Simulation summary

rubidium azide (RbN3) (space group #123) (+1.5% biaxial strain in the (100) plane) was studied in PET-MAD-S 1.6 (machine-learned potential), where its atomic volume equals 20.0 Å³/atom.
Within r²SCAN, delta-tungsten mononitride is found to have a computed Eg of 0.00 eV.